Within r²SCAN, amorphous Ta0.5Cu0.5 (remark: a learned potential made the glass; some cells are partly ordered) is found to have a density d of 13.5 g/cm^3.